Calculated properties

According to PBE, CaCN2 [R-3m] (-1.2% uniaxial strain along [11-20]) has a lowest optical phonon frequency at Γ (imaginary shown as negative) of 236.7 cm-1, an average high-frequency dielectric constant of 3.359 and a directionally averaged long-wavelength refractive index of 1.833.

At the r2SCAN+D3(BJ)-ATM level, ordered In0.25Ga0.75Te0.5Se0.5 [P3m1] shows a lowest optical phonon frequency at Γ (imaginary shown as negative) of 16.47 cm-1.